DFT results

With LAK on r²SCAN geometries, we obtain for an O atom (bonded to 2 In and 2 Zn at 1.90 to 2.23 Å) in amorphous InGaZnO4 (cooled at 270 K/ps) (defect-free, quenched sample 7) (remark: such values missed their lab check; a learned potential made the glass) a quadrupole coupling C_Q of ¹⁷O of 2.45 MHz.
Calculations on rutile TiO2 ((110) film strained 50% of the way to the lattice of SnO2, space group Ima2, the ideal rutile cell's axes a ≤ b) with DFT (LDA) (remark: not checked against measurements; its symmetry isn't settled; undoped rutile TiO2 comes out much too soft) yield a mean polar displacement of Ti along a of 0.000 Å, a mean polar displacement of Ti along b of 0.000 Å and a mean polar displacement of Ti along c of 0.164 Å.
Calculations on the gas-phase dissociative ionization e⁻ + CH2(SiMe3)2 → (CH3)3SiCH2Si(CH2)(CH3)2 + H⁺ + 2 e⁻ (parent molecule: bis(trimethylsilyl)methane) with ωB97M-V//ωB97X-D3(BJ) (remark: not checked against measurements) yield a thermochemical threshold energy at 0 K of 17.75 eV.
With transition-state theory on r²SCAN+rVV10, we obtain for the reaction Si-O + H2O → Si-OH + H-O of one molecule with one Si-O bond in organosilicate glass (SiCOH) with CH2 as a quarter of its bridges (modelled as Si32C16O48H32) (at one 1.64 Å bond picked as typical, with the attacked Si bonded to 2 O and 2 C, and the leaving O to 2 Si at an angle of 131° to the bond) (remark: not checked against measurements; the glass is a bond-switching model; may be several orders of magnitude too high; the highest of 2 saddles; rough, as the saddle's unstable mode wasn't resolved; no tunnelling or back reaction) a log10 of the rate constant in s⁻¹ (once the molecule is beside the bond, 25 °C) of -20.5 and a log10 of the rate per bond in s⁻¹ (in equilibrium with the gas at 1 bar, 25 °C) of -20.5.